First-principles data

Compound & Symmetry & Theory & WF [eV] \\
\hline
Zr$_{3}$P(101) surface & Pnma & GGA-PBEsol & 3.58 \\